First-principles data

compound; method; remark; length of the newly formed Ru–H bond in the first product [Å]; Mayer bond order (MBO) of the newly formed Ru–H bond in the first product; net atomic charge of Ru in the first product by Hirshfeld partitioning [e]
vapor-phase ligand metathesis of RuOF4 with SiH(CH3)3 giving RuH(O)F3 and SiF(CH3)3; ωB97X-D3(BJ); a species has a lower, rearranged form; 1.56; 0.89; 0.88